Calculated properties

## In3Al2P4As (space group C2), (100) surface, 9.1 Å film
HSE06 results
theoretical energy band gap: 1.19 eV

## ordered Hf0.5Zr0.5WC2 (space group C2/m, no. 12), (010) face, 4.7 Å film
HSE12s results
theoretical energy band gap: 0.00 eV